Calculations on gaseous Nb(NtBu)F3⁻ (doublet, anion of: (tert-butylimido)trifluoroniobium) with ωB97X-D3(BJ) yield a Hirshfeld atomic charge of Nb of 0.66 e, a NtBu Hirshfeld charge of -0.53 e, a minimum Hirshfeld atomic charge q(F) of -0.40 e, a max. Hirshfeld charge on one F atom of -0.37 e, an integrated spin density on the Nb atom (Hirshfeld partitioning) of 0.86 and a Hirshfeld spin population (N_α − N_β) of the tBuN moiety of 0.04.
Calculations on Ni on Hf's site in free-standing monolayer 1T-HfS2 with dielectric-dependent range-separated hybrid r²SCAN (remark: such values missed their lab check) yield a (-1/-2) defect level above the top of the valence band of 1.72 eV, a (-1/-2) defect level below the bottom of the conduction band of 1.34 eV and a CTL (-1/-2) w.r.t. vacuum of -5.78 eV.
Calculations on a nonpolar o-phase (Pbcn) Hf0.5Zr0.5O2 (111) film with 5 layers of metal ions and vacuum on both sides (Miller indices referred to a 4.9 × 5.7 × 5.2 Å cell, alternating Hf and Zr planes, 4 H2O adsorbed per 48 Å² cell on each surface) with one-shot HSE06 on r²SCAN+rVV10 orbitals and geometries (remark: not checked against measurements; some molecules are loosely bound and turn easily; sensitive to the arrangement of H) yield a change in ionization potential relative to the bare film (from the bulk VBM, averaged over both surfaces) of -0.72 eV.
With PBE0-D3(BJ)//ωB97X-D3(BJ), we obtain for the gas-phase DEA reaction MoBr(CO)4 + e⁻ → Mo(CO)4 + Br⁻ (remark: not checked against measurements) a thermochemical onset at 0 K of -0.72 eV.
Calculations on an O vacancy near the interface of amorphous HfO2 on amorphous In2O3 (1.0 Å into the amorphous HfO2 from interface 1, total charge +1, reaction: H in the O vacancy → the vacancy + H on a nearby anion) with HSE06 + transition-state theory with a kT/h prefactor (remark: one path at one site in one model; not checked against measurements) yield a log10 of the ZPE-corrected forward rate constant in s⁻¹ at 125 °C of -6.6, a log10 of the ZPE-corrected forward rate constant in s⁻¹ at 400 °C of 1.6, a log10 k_r (s⁻¹, ZPE-corrected, T = 125 °C) of -6.3 and a log10 k_r (s⁻¹, ZPE-corrected, T = 400 °C) of 1.8.
Calculations on SiGe:C (F-43m, N_C = 3.7×10²⁰ cm⁻³, 1.56% of Si sites) (atomically ordered alloy, neutral dopants on a regular lattice, r2SCAN cell of the dopant-free crystal, SOC off) with TASK on r²SCAN geometries (remark: not checked against measurements) yield a v_doped/v_undoped (conduction band velocity, supercell folding corrected, at the filling level for one electron per dopant) of 0.94, a Bloch character of the unfolded conduction band at the filling level for one electron per dopant atom of 63 %, a C character of the CB (at E_F for 1 e⁻ per dopant) of 7.0 % and a conduction-band character from the original atom on the dopant site before substitution, at the one-electron-per-dopant Fermi level of 0.7 %.
With r²SCAN-D4//ωB97X-D3(BJ), we obtain for the gas-phase EI fragmentation Ag(CO) + e⁻ → [CO]⁺ + Ag + 2e⁻ (remark: not checked against measurements) a thermochemical onset at 0 K of 14.02 eV.
Calculations on a Cl atom (bonded to Si of the surface) of reacted ClF3 (split into Cl (on Si) and 3 × F (on Si)) on (111)-oriented CoSi2 with a bare surface ending in the atomic planes Si, Co, Si (surface coverage 0.91 nm⁻²) with PBEsol ΔSCF on r²SCAN+rVV10 geometries (remark: not checked against measurements; other products may be lower) yield an E_B(Cl 2p3/2) + Φ(adsorbate-free surface) − E_B(Cl 2p3/2 of Cl bonded to 3 F in gas-phase ClF3) of -8.72 eV.
Calculations on Ga-site W near the a-Al2O3/a-InGa3Zn2O8 interface (at a depth of 0.6 Å in amorphous InGa3Zn2O8 from interface 1) with HISS (remark: one site in one model; one charge is only metastable; the glass itself may hold the carrier; includes a wider rearrangement of the stack; the same calculation in HSE06 missed its lab check) yield an E_t − E_v (+3/+2), a-InGa3Zn2O8 of 3.95 eV, an E_t − E_v (+3/+1), a-InGa3Zn2O8 of 3.91 eV and an E_t − E_v (+2/+1), a-InGa3Zn2O8 of 3.86 eV.
With RPBE//rev-vdW-DF2, we obtain for Si2H6 coadsorbed with acac on Rh(111) (acac preadsorbed at 1.9 nm⁻²) (1.57 nm² cell, acac: acetylacetonate) (remark: the same calculation in rev-vdW-DF2 missed its lab check on clean surfaces; an adsorbed state may be short-lived; only a state on top of the layer, and a chemisorbed one may have been missed; it may split as it lands) an adsorption energy, with more negative values meaning stronger binding of 0.26 eV.
Calculations on an In atom (with a share of the trapped electrons; neighbours O at 2.14, 2.17, 2.18 and 2.23 Å; nearest metal In at 2.70 Å; 1.75 Å from the defect) at an O vacancy (charge 0; the missing O was bonded to 2 In and 1 Zn; nearest metals In at 1.8 Å, In at 1.8 Å, Zn at 2.9 Å, Zn at 3.4 Å and Ga at 3.6 Å) in amorphous InGaZnO4 (a-InGaZnO4) with LAK on r²SCAN geometries (remark: such values missed their lab check, which had only other elements; a learned potential made the glass) yield a C_Q (e²qQ/h) of ¹¹⁵In of -163 MHz and a η_Q of 0.47.
With HSE06 on r²SCAN geometries, we obtain for an O atom (bonded to 1 Ga and 3 Zn at 1.86 to 2.07 Å) in amorphous indium gallium zinc oxide with an atomic ratio of In:Ga:Zn = 1:3:2 (sample 5, generated by quenching, no defect introduced) (remark: such values missed their lab check; a learned potential made the glass) a ¹⁷O quadrupole coupling constant (C_Q) of -3.19 MHz.
With r²SCAN+rVV10, we obtain for the reaction [C2H3O2]* + Hf(NO3)4 → NO3* + [C2H3O2]Hf(NO3)3 at a full inhibitor layer of acetic acid (bound by AcOH + NH2* → C2H3O2* + NH3; 4.3 per nm²) on amorphous Si3N4 surface with 4.3 NH2 nm⁻² and 4.3 NH nm⁻² (1.16 nm² supercell) (remark: not checked against measurements; its edge-sharing tetrahedra may be unusually reactive; one patch of a glass that a learned potential made; the slab has a lower form) an energy of the separated products relative to the separated reactants of 0.93 eV.
Calculations on WF6 adsorbed on bare Ru(0001) (1.01 nm² cell) with r²SCAN+rVV10 yield a molecular adsorption energy (negative if bound) of -1.29 eV.
With rev-vdW-DF2, we obtain for the reaction Ti(N(CH3)2)2(Cp)* → Ti(N(CH3)2)2* + (Cp)* on Si-terminated TiSi(210) (axes b < c < a) (remark: this method missed its lab check; the saddle has no imaginary mode on a rigid slab; the surface itself rearranges; DFT didn't follow the whole path) a reaction barrier measured from the adsorbed reactant of 0.82 eV.
Calculations on aluminum interstitial in amorphous TiSi2O6 (q = +3 e, averaged over the simulation cells) with r2SCAN (remark: a learned potential made the glass) yield a QTAIM charge of Al at the start of migration of 2.61 e, a total magnetic moment in the initial state of migration of 0 μB, a shortest interatomic distance to Al in the initial state of migration of 1.74 Å and a host strain energy at the start of the migration path of 6.83 eV.